DFT results

| Formula | Symmetry | System | Functional | Remark | Result | measured |
|---|---|---|---|---|---|---|
| Cr | Im-3m | Ti substituting for Cr, 1 in 32 | DFT (PBE) | doubtful | lattice constant a 2.856 Å; average bond length at the dopant site (8 nearest neighbors) 2.521 Å; change in cell volume per atom 1.082 % | - |
| anticotunnite cesium selenide | - | neutral interstitial H atom (H_i), 24 atoms per supercell | DFT (PBE) | - | net spin magnetic moment per cell 1 μ_B; largest atomic spin magnetic moment 0.388 μ_B | - |
| Ca2 Cl3 F1 | Pn-3m | - | DFT (PBEsol) | - | ΔHf -2.66 eV/atom | - |
| rock-salt InN | Fm-3m | - | r2SCAN meta-GGA | - | computed widest gap in the density of states around EF 0.424 eV; computed E_gap (HOMO-LUMO) 0.424 eV | InN (phase not stated): band gap = 0.7 eV (typical value) |
| Br1 P1 V1 | P3m1 | nanosheet, 3 ML | optB88-vdW | - | electronic density of states near the Fermi level (within about 0.2 eV) 0.782 states/eV per atom; spin polarisation in the vicinity of the Fermi level 99.32 %; largest atomic spin magnetic moment 0.989 μ_B | - |
| Ge2 O6 Zr1 | C222 | - | DFT (PBE) | doubtful: it includes the strain energy of another functional's geometry | ΔHf -2.14 eV/atom | - |
| ordered In0.5Al0.5N | I-42d | (110) slab, 10.0 Å thick film | DFT (PBEsol) | - | surface energy per unit area 1.92 J m⁻² | - |
| Mo1 S4 Ti1 | P-6m2 | N dopant on a S site (N_S) (next to 3 Ti), 1 in every 16 substituted | PBE+D3(BJ) | - | ΔE_sub 0.99 eV | - |
| Ba2 Si6 Sr1 | C2/m | - | DFT-LDA | doubtful: it includes the strain energy of another functional's geometry | ΔHf -0.50 eV/atom | - |
| tantalum phosphide (TaP) | P-6m2 | (11-20) slab, 10.0 Å thick film | DFT-LDA | doubtful: it includes the strain energy of another functional's geometry | surface energy per unit area 2.89 J m⁻² | - |
| ilmenite-type magnesium metastannate | - | (0001) slab, 14.1 Å thick film | PBE+D3(BJ) | - | valence band maximum below the vacuum level 6.12 eV | - |
| 2H-tantalum disulfide | - | - | PBE+D3(BJ) | - | lattice constant a 3.301 Å; c 12.03 Å; theoretical density 7.171 g/cm3; average nearest-neighbor distance ⟨dNN⟩ 2.467 Å; average interlayer spacing 6.014 Å | a = 3.34 Å (2H), density = 6.86 g/cm³ (hexagonal) |